Calculated properties

a-InGaZnO (In:Ga:Zn = 3:2:1), Zn atom (bonded to 4 O at 1.94 to 2.02 Å), melt-quench model no. 7, without defects by HSE06 on r²SCAN geometries (remark: such values missed their lab check; a learned potential made the glass) => quadrupole coupling C_Q of ⁶⁷Zn 13.6 MHz
an adatom of Sn on free-standing monolayer 1T-HfS2 by r²SCAN+rVV10 (remark: depends on the cell's size; a carrier spreads over the cell; not checked against measurements) => formation energy when neutral (from α-Sn) 1.45 eV
first intermediate in the aqueous cleavage of the Si-O bond of SiF3-OAl(OH)3⁻ (a cluster model of a silicate of Al) by HF, 3 further explicit waters, etchant at 1 mol/L, associative path; at this point: adduct by ωB97M-V/SMD//B3LYP-D4 => Si-O Wiberg bond order (bond to the leaving group) 0.78, intrinsic atomic orbital charge on the central Si 2.03 e, intrinsic atomic orbital charge on the leaving O -1.08 e
H2 on Si-terminated tetragonal WSi2(112) with 7.2 preadsorbed F atoms per nm², 1.24 nm² of surface per periodic cell by RPBE//rev-vdW-DF2 (remark: the same calculation in rev-vdW-DF2 missed its lab check on clean surfaces; the surface itself rearranges; may include a further rebuilding of the surface) => adsorption energy (negative if bound) 0.02 eV, change in adsorption energy from the clean surface (positive if weaker) 0.00 eV
wurtzite AlN in P63mc, Ge on Al's site next to Y on Al's site, charge 0, spin 1/2, about C1 symmetry, nucleus: Al with 4 N at 1.87 to 1.90 Å, 3.17 Å from the atom with the most spin by DD-PBE0 on HSE06 geometries (remark: this charge is never the stable one; the isotropic part lacks core polarization) => isotropic ²⁷Al hyperfine coupling a 20.7 MHz, axial ²⁷Al hyperfine coupling b (A∥ = a + 2b) 1.66 MHz
structurally distorted (100)-oriented cubic TaN with a bare surface, C atom (bonded to N and 5 Ta of the surface) of reacted CF (split into C (on N and Ta) and F (on Ta)), adsorbate coverage of 0.65 per nm² by r²SCAN ΔSCF on r²SCAN+rVV10 geometries (remark: its lab check passed, but had no case like this; the thin slab distorts; the surface is metastable, as it has a lower form; the slab is probably too thin, so it may be 0.4 eV off; other products may be lower) => core-level C 1s binding energy (from the Fermi level, calibrated to one measured line) 284.20 eV
wurtzite GaN in P63mc, As on N's site next to Ca on Ga's site, charge +2, spin 1/2, about C1 symmetry, nucleus: Ga with 3 N at 1.90 to 1.94 Å and 1 As at 2.38 Å, 2.38 Å from the atom with the most spin by PBEsol on HSE06 geometries (remark: the isotropic part lacks core polarization) => isotropic ⁶⁹Ga hyperfine coupling a 13.2 MHz, axial ⁶⁹Ga hyperfine coupling b (A∥ = a + 2b) 14.8 MHz
V_O near the a-La2O3/a-SiO2 interface, a-SiO2 side, 0.3 Å from interface 1, local coordination 2 La + 1 Si by HSE06 (remark: one site in one model; not converged with the cell's size; this method missed its lab check) => transition level above valence band of amorphous La2O3 (+2/0) 2.47 eV, transition level below conduction band of amorphous La2O3 (+2/0) 2.25 eV, transition level above valence band of amorphous SiO2 (+2/0) 4.52 eV, transition level below conduction band of amorphous SiO2 (+2/0) 2.95 eV
clean Al(111) surface after addition of 10.9 Br/nm², recoil ejection of AlBr2 from the surface, T = 0 K, supercell area 0.83 nm², one trajectory following a 1.834 eV outward normal recoil of the whole AlBr2 species, with its Al atom 2.06 Å deeper than the topmost atom and 2 Al–Br bonds to the surface by r²SCAN molecular dynamics (remark: may be off, as the trajectory didn't conserve energy well) => angle of its flight from the normal (as the AlBr3 comes clear) 33 degrees, kinetic energy of its lateral motion (as the AlBr3 comes clear) 0.05 eV, kinetic energy of its rotation and vibration (as the AlBr3 comes clear) 0.12 eV, kinetic energy of the slab (as the AlBr3 comes clear) 0.39 eV, largest displacement in the slab (as the AlBr3 comes clear) 1.85 Å
one H2 molecule on free-standing pristine monolayer 1H-MoTe2 by HSE06-D3(BJ) on r²SCAN+rVV10 geometries (remark: r2SCAN+rVV10 missed its lab check on the few such cases measured) => adsorption energy (in its physisorption well, negative if bound) -0.049 eV
wurtzite ZnO, silver-nitrogen pair (Ag_Zn–N_O), charge +2, spin 1, about Cs symmetry, nucleus: Zn with 4 O at 1.92 to 2.11 Å, 2.89 Å from the atom with the most spin, mean of 2 alike by DD-PBE0 on HSE06 geometries (remark: the isotropic part lacks core polarization) => isotropic ⁶⁷Zn hyperfine coupling a 4.68 MHz, axial ⁶⁷Zn hyperfine coupling b (A∥ = a + 2b) 1.08 MHz
reaction Al(iPr-amd)(C2H5)2* → Al(C2H5)2* + iPr-amd* on Al/Cu-terminated η2-CuAl(001) (axes b < c < a), iPr-amd: N,N'-diisopropylacetamidinate by rev-vdW-DF2 (remark: this method puts whole depositions too far uphill) => reaction energy (each species adsorbed separately) -0.57 eV
α-Al2O3, scandium incorporated on the aluminum sublattice (Sc_Al), charge state -1, 1 unpaired electron, free-carrier scattering neglected, defect concentration 1 × 10²⁰ cm⁻³ by r²SCAN + T-matrix and Boltzmann transport (remark: this method missed its lab check on dopants that give free carriers; the defect's scattering is probably a little low; leaves out scattering by the defect's spin or reorientation) => mean phonon-defect scattering rate (2 THz) 0.34 ns⁻¹, mean phonon-defect scattering rate (3 THz) 1.9 ns⁻¹, mean phonon-defect scattering rate (4 THz) 7.8 ns⁻¹, mean phonon-defect scattering rate (6 THz) 150 ns⁻¹, mean phonon-defect scattering rate (8 THz) 100 ns⁻¹, mean phonon-defect scattering rate (12 THz) 130 ns⁻¹
Si dangling bond with three Si back-bonds in the near-interface region of Si(001) covered by HfSiO4, 0.5 Å into the Si from interface 2, the lower (001) face of Si against HfSiO4, total charge 0, reaction: Si• + H2O → Si-OH + H by HISS (remark: one path at one site in one model; the released atom ends up bonded, not free; an end point may not be fully relaxed; not checked against measurements) => energy of the final state relative to the neutral dangling bond alone and H2O in the gas -0.28 eV
the reaction Ni(CH2CHCH2)2* → Ni(CH2CHCH2)* + CH2CHCH2* on Si-terminated NiSi2(111) precovered with 15.6 Si per nm², 1.15 nm² cell by r²SCAN+rVV10//rev-vdW-DF2 (remark: the same calculation in rev-vdW-DF2 missed its lab check on clean surfaces' barriers) => activation barrier from the adsorbed reactant 0.10 eV, energy of the transition state relative to the gas-phase reactant -1.95 eV, energy of the transition state less that on the clean surface, both relative to the gas 1.08 eV
the aqueous conversion of [La(C6H6O7)(H2O)7]⁺ (capped square antiprismatic, singlet, ligand bound by 2 carboxyl O, protonated at alcohol O and carboxyl O) to [La(C6H6O7)(H2O)6]⁺ (dodecahedral, singlet, ligand bound by 2 carboxyl O, protonated at alcohol O and carboxyl O), balanced by liquid water; ligand, in any protonation state: citrate by PBE0-D3(BJ)/SMD//B3LYP-D4 with no outer waters (remark: not checked against measurements) => standard Gibbs energy change at 25 °C -18.7 kJ/mol
β-Ga2O3 in No. 12, calcium-tin pair (Ca_Ga–Sn_Ga), charge 0, on the Ga site with 6 O at 1.94 to 2.07 Å, atom: O with 2 Ga at 1.87 to 2.07 Å, 1 Sn at 2.07 Å and 1 Ca at 2.30 Å, 2.1 Å from the defect by r²SCAN ΔSCF (remark: such values missed their lab check) => core-level O 1s binding-energy shift (relative to the same site in the perfect crystal) 0.01 eV, core-level O 1s binding-energy shift (relative to the mean over O's sites in the perfect crystal) 0.11 eV, initial-state part of the O 1s shift (relative to the same site in the perfect crystal) -0.09 eV, final-state (screening) part of the O 1s shift (relative to the same site in the perfect crystal) 0.10 eV
Si–N bond scission in aqueous Si(OH)3-N(CH3)SiH3, a molecular model of SiCN, by H2O with the aid of H3PO4, associative attack at 1 molar etchant, with 3 more water molecules included explicitly by ωB97M-V/C-PCM//B3LYP-D4 (remark: this method missed its lab check; another of the molecules may react from a side branch more easily; ωB97M-V's Si-N barriers are far below those from measured etch rates) => Gibbs energy barrier at 25 °C (largest rise from the reactants or any minimum reached first) 33.2 kJ/mol, log10 of the Eyring rate per bond in s⁻¹ (25 °C, 1 mol/L of etchant) 7.0
heavily doped InAs (F-43m) with 1.56% substitution of In by Ca ([Ca] = 2.8×10²⁰ cm⁻³), periodic doping, neutral charge state, lattice vectors held at pristine r2SCAN+rVV10 values, SOC off by LAK on r²SCAN geometries (remark: the same calculation in HSE06 missed its lab check) => rise of the absorption edge (undoped host with as many holes in rigid bands) 0.239 eV, optical effective mass (undoped host with as many holes in rigid bands) 0.482 m_e, unscreened plasma energy (undoped host with as many holes in rigid bands) 0.891 eV
zircon-type ZrSiO4, vacancy-hydrogen pair (V_O–H_i), net charge +1 e by r2SCAN (remark: the H fills the vacancy) => Bader charge of Si (one atom 1.6 Å from the defect's centre) 3.08 e, Bader charge of Zr (one atom 2.3 Å from the defect's centre) 2.70 e, Bader charge of O (one atom 2.4 Å from the defect's centre) -1.50 e, Bader charge of Zr (one atom 2.5 Å from the defect's centre) 2.73 e, Bader charge of O (one atom 2.5 Å from the defect's centre) -1.49 e, Bader charge of O (mean over 2 atoms 2.7 Å from the defect's centre) -1.49 e
gaseous IrF3(NH2), name: amidotrifluoroiridium by binary-encounter-Bethe (BEB) theory on G0W0 levels//ωB97X-D3(BJ) (remark: not checked against measurements) => electron-impact ionization rate coefficient (Maxwellian electrons, kT = 2 eV) 1.2e-16 m³/s, electron-impact ionization rate coefficient (Maxwellian electrons, kT = 3 eV) 1.3e-15 m³/s, electron-impact ionization rate coefficient (Maxwellian electrons, kT = 5 eV) 1e-14 m³/s, electron-impact ionization rate coefficient (Maxwellian electrons, kT = 10 eV) 6.3e-14 m³/s
interstitial O near the interface of amorphous Al2O3 on amorphous In3GaZn2O8, 2.6 Å into the amorphous In3GaZn2O8 from interface 2, bonded to 1 O + 1 Zn at charge +1, bonded to 1 Ga + 1 In + 1 Zn at charge -2 by r2SCAN (remark: one site in one model; not converged with the cell's size; its depth differs with its charge; the same calculation in HSE06 missed its lab check) => effective correlation energy U (charge 0) 0.41 eV
oxidative reaction of H2O2 with the Si–H bond of Si(SiH3)(SnH3)(OH)–H (a molecular model of SiGeSn) in aqueous medium, oxidation by a one-step mechanism, 1 mol dm⁻³ etchant, 3 explicit water molecules added by LC-ωPBE-D3(BJ)/SMD//B3LYP-D4 (remark: this method missed its lab check; a lower path may exist) => Gibbs energy barrier at 25 °C (largest rise from the reactants or any minimum reached first) 155.3 kJ/mol, log10 of the Eyring rate per bond in s⁻¹ (25 °C, 1 mol/L of etchant) -14.4
monoclinic HfO2 in P21/c, Sr on Hf's site next to a vacancy of O, charge +1, spin 1/2, on the O site with 3 Hf at a mean 2.08 Å, about C1 symmetry, nucleus: Hf with 7 O at 2.02 to 2.26 Å, 4.19 Å from the atom with the most spin by DD-PBE0 on HSE06 geometries (remark: this charge is never the stable one) => net spin on the atom (in its Voronoi cell) 0.001 electrons